Q: What does DFT-HSE06 give for a (110)-oriented CuIn4Pd5 surface (P4/mmm, tetragonal) (t_film = 6.8 Å) (remark: doubtful)?
A: The mean density of states in a window of roughly ±0.2 eV centred on EF is 0.308 states/eV per atom.

Q: What does DFT-r2SCAN give for a (100)-oriented Ru2Si2U surface (I4/mmm, tetragonal) (t_film = 6.2 Å) (remark: not the ground state)?
A: The mean density of states in a window of roughly ±0.2 eV centred on EF is 0.716 states/eV per atom, the degree of spin polarisation around EF is 19.67 % and the largest local spin magnetic moment μ_spin is 2.555 μB.

Task: estimate the DFT-PBEsol result for a (100)-oriented Pd2SnU2 surface (P4/mbm, tetragonal) (t_film = 7.4 Å).
Answer: mean density of states in a window of roughly ±0.2 eV centred on EF 2.910 states/eV per atom, degree of spin polarisation around EF 71.36 % and largest local spin magnetic moment μ_spin 2.585 μB

Q: What does DFT-r2SCAN give for CuNiSi2Zr (I-4m2, tetragonal)?
A: The mean density of states in a window of roughly ±0.2 eV centred on EF is 0.261 states/eV per atom.

Q: What does DFT-r2SCAN give for a (010)-oriented ordered Sn0.4Si0.2Ge0.4 surface (C2/m, monoclinic) (t_film = 7.6 Å)?
A: The mean density of states in a window of roughly ±0.2 eV centred on EF is 0.469 states/eV per atom.

Task: estimate the DFT (LDA) result for AlAu2Sr2 (Fdd2, orthorhombic).
Answer: mean density of states in a window of roughly ±0.2 eV centred on EF 0.630 states/eV per atom

Task: estimate the DFT-r2SCAN result for the (11-20) surface of TaNiGa (P-6m2) (8.2 Å film).
Answer: mean density of states in a window of roughly ±0.2 eV centred on EF 0.857 states/eV per atom

Task: estimate the DFT-r2SCAN result for a (101)-oriented Cr8Mo surface (I4/mmm, tetragonal) (t_film = 5.4 Å).
Answer: mean density of states in a window of roughly ±0.2 eV centred on EF 1.254 states/eV per atom

Q: What does HISS+SOC give for a (100)-oriented Ga2Rh2Sr surface (I4/mmm, tetragonal) (t_film = 6.5 Å)?
A: The mean density of states in a window of roughly ±0.2 eV centred on EF is 0.226 states/eV per atom.

Task: estimate the DFT-PBEsol result for the (101) surface of Ta2Ge (I4/mcm) (10.0 Å film).
Answer: mean density of states in a window of roughly ±0.2 eV centred on EF 0.758 states/eV per atom

Q: What does DFT-PBEsol give for a (0001)-oriented Au8PdZn6 surface (R-3, rhombohedral) (t_film = 10.6 Å) (remark: doubtful)?
A: The mean density of states in a window of roughly ±0.2 eV centred on EF is 0.279 states/eV per atom.

Q: What does DFT-PBEsol give for BPt2 (Pnnm, orthorhombic)?
A: The mean density of states in a window of roughly ±0.2 eV centred on EF is 0.242 states/eV per atom, the isotropic shear modulus μ (Hill approximation) is 61.82 GPa, the Hill Young's modulus EH is 171.5 GPa, the Poisson's ratio νH in the Hill approximation is 0.387, the aggregate compressional wave velocity VP is 4.416 km s⁻¹ and the vt (polycrystal) is 1.893 km s⁻¹.